{"compound": "KTlH2S2", "space_group": "I4/m", "method": "GW (G0W0 from HSE06)", "computed energy band gap [eV]": 3.79}